Compound & Space group & System & Functional & Remark & Result \\
\hline
Sn$_2$Hg$_2$AgCu$_3$S$_4$Se$_4$ & P1 & - & PBEsol & - & ΔH$_{mix}$ relative to Cu$_2$HgSnS$_2$Se$_2$ (P1) and Ag$_2$HgSnS$_2$Se$_2$ (P1) 6.100 meV atom⁻¹ \\
AuKBr$_3$ & C2/m & (100) face, 5.4 Å thin film & HISS & - & calculated band gap 1.50 eV \\
PtV2Te6 & - & sheet & MS-B86bl & - & vacuum work function 4.87 eV \\
double perovskite NaCs$_2$SbCl$_6$ & - & neutral sodium interstitial, 30-atom supercell & r2SCAN & - & maximum displacement of a host atom from its unrelaxed position 1.126 angstrom \\
Hg2SeTe & Pmn21 & (100) surface, 6.7 Å film & HSE06 & doubtful: it includes the strain energy of another functional's geometry & surface energy per unit area 0.15 J m-2 \\
CrMoNb$_6$ & I4/mmm & - & HSE06 & - & density of states within about 0.4 eV of the Fermi energy 0.899 states/eV per atom \\
Co5B2Si & Fmmm & - & r2SCAN & - & density of states within about 0.4 eV of the Fermi energy 0.496 states/eV per atom; spin polarization P close to the Fermi level -26.05 %; largest atomic spin magnetic moment 1.268 μB \\
In5Ga3Te8 & I4/mmm & neutral Te-on-Ga antisite (site 1 of 2), 32-atom cell & r2SCAN & - & mean radial shift ⟨Δr⟩ of the defect's first neighbours (negative if inward) 0.154 angstrom; maximum displacement of a host atom from its unrelaxed position 0.220 angstrom \\
La$_5$SiTe$_4$ & I4/m & - & r2SCAN & - & unit cell dimension a 10.22 angstrom; c-axis lattice parameter 6.448 angstrom; volumetric mass density 6.083 g/cc; average nearest-neighbor distance 3.125 angstrom; smallest interatomic separation 3.018 angstrom \\
laitakarite (Bi$_4$Se$_3$) & R$\bar{3}$m & chromium-on-bismuth substitution (6-fold site), on 1 of 16 sublattice sites & r²SCAN+D3(BJ) & doubtful: the moment doesn't fit the electron count, so bands are partly filled on this k-mesh & net spin magnetisation per cell 3.437 μB; largest atomic spin magnetic moment 3.437 μB \\
PtCaH₄ & - & (001)-oriented film, thickness: approx. 10 Å, indexing: ordered cell, substitution: Br for outermost H & HSE12 & - & calculated band gap 0.00 eV \\
Y$_3$Ca$_3$AsP$_2$S$_3$ & Cm & - & PBEsol & - & ΔE$_f$ -1.85 eV/atom \\
Al2AsSb & Pmc21 & (010) surface, 14.4 Å film & PBEsol & - & electron affinity 4.17 eV \\
Rh3Al & P4/mbm & Pb substituting for Al, 1 in 8 & SOGGA & - & density of states within about 0.4 eV of the Fermi energy 0.891 states/eV per atom \\
AlCuCoTa & F$\bar{4}$3m & - & MACE-MPA-0 (machine-learned potential) & - & G$_H$ 57.56 GPa; polycrystalline Young's modulus (Hill) 158.5 GPa; elastic stiffness constant C$_{11}$ 248.8 GPa; elastic stiffness constant C$_{12}$ 196.7 GPa; elastic stiffness constant C$_{44}$ 97.07 GPa; Hill-averaged Poisson ratio 0.377 \\
VTe4 & P4/mcc & - & LDA & - & calculated band gap 0.00 eV \\